Simulation summary

Pca2_1 HfO2 (011) slab in vacuum (8 cation layers), polar direction c, strained +1.5% along both in-plane directions, compensating ions added per 38 Å² cell: 1 OH⁻ on the positive side, 1 H⁺ on the negative side
functional: PBEsol on r2SCAN+rVV10 geometries
remark: not checked against measurements; sensitive to the arrangement of H
vacuum level at the polarization's positive face minus that at its negative face: 1.41 eV

CH2C(O)CHC(O)CO/Cu(111)
functional: rev-vdW-DF2
shortest bond from adsorbate C to surface Cu: 2.01 Å
shortest bond from adsorbate O to surface Cu: 2.00 Å
longest C-C bond length within the adsorbate: 1.55 Å
longest C-O bond length within the adsorbate: 1.30 Å

alpha-OSn, Mg-for-Sn substitution, chemical potentials referenced to the elemental phases
functional: rev-vdW-DF2 with HSE06 band edges
remark: an unsure finite-size correction; not checked against measurements
formation energy with Fermi level in mid gap: -1.94 eV
most stable charge with Fermi level in mid gap: 0.00 e

substitutional Cl at the O site in amorphous InGaZnO4 quenched at 270 K/ps, O site originally coordinated by three Zn at 1.89, 1.95 and 2.10 Å and one In at 2.17 Å
functional: HSE
remark: a learned potential made the glass; not checked against measurements; one site in one model; includes a lasting rearrangement of the glass
reaction energy of filling the O vacancy (negative if favourable) (from ½Cl2, charge 0 when empty and +1 when filled, Fermi level at the conduction band minimum): -2.44 eV
reaction energy of filling the O vacancy (negative if favourable) (from ½Cl2, charge +2 when empty and +1 when filled, Fermi level at the conduction band minimum): -3.05 eV